| Formula | System | Method | Remark | Result |
|---|---|---|---|---|
| wurtzite AlN with Zn on 4.17% of the cation sites and O on 4.17% of the anion sites | stress-free, one quasi-random Al46Zn2N46O2 cell, single domain | r2SCAN | the same calculation in r2SCAN+rVV10 missed its lab check | d33 5.0 pm/V; d31 -2.0 pm/V; d15 -2.5 pm/V; effective piezoelectric coefficient d33,f of a clamped film along c 3.83 pm/V |
| polar orthorhombic (Pca21) HfO2 with Mo on 6.25% of the cation sites and compensating vacancies on 3.12% of the cation sites | stress-free, one quasi-random Hf29Mo2O64 cell, single domain, axis 1 the long one and 3 along the polarization as counted from fluorite | r2SCAN | not checked against measurements | d33 -2.9 pm/V; d31 -12.8 pm/V; d32 -3.3 pm/V; d15 -7.0 pm/V; d24 4.4 pm/V; effective piezoelectric coefficient d33,f of a clamped film along c -6.16 pm/V |